Calculated properties

1. an O vacancy near the interface of amorphous HfO2 on amorphous In2O3, 5.4 Å into the amorphous HfO2 from interface 1, at a site bonded to 2 Hf: HSE06 (remark: one site in one model; one charge is only metastable; a nearby site is lower; a lower state of another sort isn't counted; not converged with the cell's size; a lower structure may be missing; this method missed its lab check) transition level above valence band of amorphous HfO2 (+2/0) 3.59 eV, transition level below conduction band of amorphous HfO2 (+2/0) 1.96 eV
2. H/Si(100)-(2×1) with one H at each end of every dimer, reaction Si-H* + Ta(OEt)5 → Si-Ta(OEt)4* + EtOH (ligand exchange on a hydrogen-ended surface), computational cell spanning 1.18 nm^2: transition-state theory on HSE06-D3(BJ)//r2SCAN+rVV10 (remark: not checked against measurements; crowded by its periodic images) log10 of the rate constant of crossing the barrier in s⁻¹ (from the adsorbed state, 100 °C) -0.4, log10 of the rate constant of crossing the barrier in s⁻¹ (from the adsorbed state, 200 °C) 2.5, log10 of the rate constant of crossing the barrier in s⁻¹ (from the adsorbed state, 300 °C) 4.3, log10 of the rate constant of crossing the barrier in s⁻¹ (from the adsorbed state, 400 °C) 5.6
3. Ge segregant at the Ti-terminated Cu(111)/TiN(111) coincidence interface, Γ = 1/0.66 atoms/nm², 4:3 interface supercell, twisted by 30°, TiN lattice strained -2.4% and -2.4%: r2SCAN (remark: not checked against measurements; an idealized interface, with no sites tried inside the TiN; the conductor would break within itself first) free-surface segregation energy from a substitutional site in bulk Cu (negative if bound) (solute on the TiN fracture surface) -0.84 eV
4. hexagonal GaN, tin–vacancy complex (Sn(Ga)–V(Ga)), charge +1, spin 3/2, about Cs symmetry, nucleus: Ga with 4 N at 1.93 to 1.95 Å, 1.93 Å from the atom with the most spin, mean of 2 alike, the lower in isotropic coupling's size of 2 such: DD-PBE0 on HSE06 geometries (remark: the ground state is unsure) quadrupole coupling eQVzz/h of ⁶⁹Ga 11.0 MHz, net spin on the atom (in its Voronoi cell) -0.004 electrons
5. N_O defect near the interface between amorphous HfO2 and the amorphous In3GaZn2O8 beneath it, site with 3 In and 1 Zn neighbors in amorphous In3GaZn2O8, 2.6 Å away from interface 1: HSE06 (remark: one site in one model; a metastable level; the glass itself may hold the carrier; this method missed its lab check) vertical level above valence band of amorphous In3GaZn2O8 (charge 0 to -1) 2.31 eV, relaxation energy after the vertical transition (charge 0 to -1) 1.03 eV, vertical level above valence band of amorphous In3GaZn2O8 (charge -1 to 0) 0.35 eV, relaxation energy after the vertical transition (charge -1 to 0) 0.93 eV, mass-weighted displacement ΔQ between the charge states (0/-1) 3.6 amu^½ Å
6. α-cristobalite SiO2(101) with 4.9 single silanols per nm², band of the O-H stretch of weakly hydrogen-bonded OH bonded to Si and Sn (one mode per cell) at the reacting site after the step Sn-O-H* + HfCl4 → Sn-O-HfCl3* + HCl (earlier: SnCl4 binds at O-H and loses Cl as HCl, then H2O replaces the grafted group's Cl with OH, releasing HCl (three times)), 1.6 nm² cell: r2SCAN+rVV10 (remark: such values missed their lab check in r2SCAN+rVV10; the product may have lower forms) harmonic wavenumber 3501 cm-1, harmonic wavenumber with D in place of H 2550 cm-1
7. monoclinic HfO2 (space group P21/c), Sc on Hf's site next to Y on Hf's site, charge -1, spin 1/2, about C1 symmetry, nucleus: Hf with 7 O at 2.03 to 2.22 Å, 2.22 Å from the atom with the most spin: DD-PBE0 on HSE06 geometries (remark: this charge is never the stable one) net spin on the atom (in its Voronoi cell) -0.011 electrons
8. clean Al(111) surface, C atom (in C4H10Ga; bonded to 2 H, C and Ga; one of 2 alike) of reacted GaEt3 (split into C4H10Ga (on Al) and C2H5 (on Al)), surface concentration Γ = 0.91 nm⁻²: RPBE ΔSCF on r2SCAN+rVV10 geometries (remark: not checked against measurements; other products may be lower) core-level C 1s binding-energy shift (relative to C bonded to 2 H, C and Ga in gaseous GaEt3, after adding the adsorbate-free surface's work function) -1.88 eV
9. HfB2 (space group P6/mmm), vanadium diffusion via vacancies, on the Hf sublattice, in a pair with one Hf vacancy: optB86b-vdW on r2SCAN geometries (remark: not checked against measurements; activation energies built on it missed their lab check) migration barrier (within the (001) plane) 5.95 eV, upper bound on the migration barrier (in all three dimensions) 8.82 eV, top of the highest hop in which the guest moves (above the lowest guest-vacancy pair) 5.36 eV
10. Al-doped orthorhombic Pbcn Hf0.75Zr0.25O2 with 6.25% of cation sites doped and charge-compensating O vacancies on 1.56% of O sites, fully relaxed, single Hf23Zr7Al2O63 SQS: r2SCAN+rVV10 (remark: not checked against measurements) energy relative to the polar Pca21 phase 59.6 meV per formula unit
11. Ru (space group P63/mmc), ordered alloy with Ta on 1 of 16 Ru sites, neutral Ru15Ta cell of symmetry P-6m2, in tension along [0001], other stresses relaxed: r2SCAN (remark: run without spin, though a magnetic state lies lower at the highest stress) volume change (at 11.2% tensile strain) 6.7 %, volume change (at 12.5% tensile strain) 7.3 %, volume change (at 15% tensile strain) 8.6 %
12. clean Co(0001) surface, surface Co atom (bonded to 9 Co, and to Mo of the adsorbate; 0.1 Å below the adsorbate-free surface's top heavy atom) beside the adsorbed product of the step MoO2Cl2 → MoO2Cl* + Cl*, surface concentration Γ = 1.19 nm⁻²: r2SCAN ΔSCF on r2SCAN+rVV10 geometries (remark: its lab check passed, but had no case like this; the product may have lower forms; about the mean of a spin-split line) core-level Co 2p3/2 binding-energy shift (relative to the substrate's own line) 0.17 eV, initial-state part of the Co 2p3/2 shift (relative to the substrate's own line) 0.00 eV, final-state (screening) part of the Co 2p3/2 shift (relative to the substrate's own line) 0.17 eV